Calculated properties

Formula, Symmetry, System, Method, Remark, Result
TiPt₇, I4/mmm, (001) plane strained biaxially by +1%, DFT (PBEsol), -, N(E) within ~0.2 eV of EF 0.913 states/eV per atom; strain energy per atom 2.647 meV per atom; mean in-plane stress σ∥ (positive = tensile) 3.304 GPa
CoCu2Al2, Imm2, -, PET-OMat-S (machine-learned potential), -, heat of formation -0.16 eV per atom
B₆P₃BiSb₂, P3m1, -, DFT (PBEsol), -, average volume per atom 15.0 A^3/atom
FeCo₃B₄, Pm, "-2.25% [010] uniaxial strain, lateral dimensions fixed", PBEsol+DMFT, -, largest paramagnetic-state d-shell local moment at long times 0.554 μ_B; largest unscreened (instantaneous) d-shell local moment 1.758 μ_B; quasiparticle mass enhancement 1/Z 1.606
NiAg₂Cu₃Sn₆, P3m1, -, PET-OMat-S (machine-learned potential), -, average volume per atom 20.5 A^3/atom
RbZnAuTe2, Cmme, -, HSE06 hybrid DFT, -, unit cell dimension a 6.594 Å; unit cell dimension b 14.56 Å; lattice constant c 7.168 Å; D_calc 5.818 g/cm3; average nearest-neighbour interatomic distance 2.882 Å; shortest Au nearest-neighbour distance 2.593 Å
Ti2TaAl3, Cmmm, "-3.6% uniaxial strain along [100], other dimensions held", DFT-LDA, -, calculated VBM–CBM gap 0.00 eV
Ba₂SiGeTe₆, P1̄, "P1̄-type order, 100% pairs of dissimilar atoms", DFT (PBEsol), doubtful, harmonic mean of the directional hole effective masses 0.399 m_0